DFT results

Formula  Space group  Functional  Result
MgRhPd14  Amm2, no. 38  r2SCAN  nearest-neighbour bond length d(Mg–Pd) 2.74 Å; d_NN(Pd–Pd) 2.74 Å; nearest-neighbour bond length d(Rh–Pd) 2.74 Å
Mn2Fe3W(PO4)6  R3, no. 146  r2SCAN+U  nearest-neighbour bond length d(P–O) 1.50 Å; nearest-neighbour bond length d(Fe–O) 1.91 Å; nearest-neighbour bond length d(W–O) 1.92 Å; nearest-neighbour bond length d(Mn–O) 2.18 Å
Sc2TaPt9  P4/mmm, no. 123  r2SCAN  d_NN(Pt–Pt) 2.77 Å; nearest-neighbour bond length d(Ta–Pt) 2.77 Å; nearest-neighbour bond length d(Sc–Pt) 2.78 Å
LaCo3P2  C2/m  r2SCAN  nearest-neighbour bond length d(Co–P) 2.17 Å; nearest-neighbour bond length d(La–P) 2.95 Å
KBiMgBr6  P312, no. 149  r2SCAN+rVV10  nearest-neighbour bond length d(Mg–Br) 2.68 Å; nearest-neighbour bond length d(Bi–Br) 2.87 Å; nearest-neighbour bond length d(K–Br) 3.22 Å
Fe13Si3  Pm-3m, no. 221  r2SCAN  d_NN(Fe–Fe) 2.45 Å; nearest-neighbour bond length d(Fe–Si) 2.45 Å
glaserite-type K3TmV2O8  -  r2SCAN  nearest-neighbour bond length d(V–O) 1.64 Å; nearest-neighbour bond length d(Tm–O) 2.20 Å; nearest-neighbour bond length d(K–O) 2.55 Å
BaAuTe2  I-42d, no. 122  r2SCAN+rVV10  nearest-neighbour bond length d(Au–Te) 2.70 Å; nearest-neighbour bond length d(Ba–Te) 3.56 Å
CsCaCdI5  C2/c, no. 15  r2SCAN+rVV10  nearest-neighbour bond length d(Cd–I) 2.79 Å; nearest-neighbour bond length d(Ca–I) 3.00 Å; nearest-neighbour bond length d(Cs–I) 3.73 Å
SrAu6Si2  P4/mmm, no. 123  r2SCAN  d_NN(Si–Si) 2.46 Å; nearest-neighbour bond length d(Au–Si) 2.51 Å; d_NN(Au–Au) 2.92 Å; nearest-neighbour bond length d(Sr–Au) 3.25 Å
Sc6As2PSe3  C2/m, no. 12  r2SCAN  nearest-neighbour bond length d(Sc–P) 2.60 Å; nearest-neighbour bond length d(Sc–As) 2.67 Å; nearest-neighbour bond length d(Sc–Se) 2.76 Å
Hf5TaSi4  P4/m, no. 83  r2SCAN  d_NN(Si–Si) 2.43 Å; nearest-neighbour bond length d(Hf–Si) 2.69 Å; nearest-neighbour bond length d(Ta–Si) 2.72 Å
PtSnSb  P21/c  r2SCAN  nearest-neighbour bond length d(Pt–Sb) 2.67 Å; nearest-neighbour bond length d(Pt–Sn) 2.68 Å
Ba3Be2[B4O9(OH)](BO3)  Cm  r2SCAN  nearest-neighbour bond length d(H–O) 0.97 Å; nearest-neighbour bond length d(B–O) 1.35 Å; nearest-neighbour bond length d(Be–O) 1.57 Å; nearest-neighbour bond length d(Ba–O) 2.59 Å
Na3MnPu3S8  R-3m  r2SCAN  nearest-neighbour bond length d(Mn–S) 2.54 Å; nearest-neighbour bond length d(Pu–S) 2.75 Å; nearest-neighbour bond length d(Na–S) 2.88 Å
BaPdGaGe2  I-4m2, no. 119  r2SCAN  nearest-neighbour bond length d(Ga–Ge) 2.61 Å; nearest-neighbour bond length d(Pd–Ge) 2.61 Å; nearest-neighbour bond length d(Ba–Ge) 3.43 Å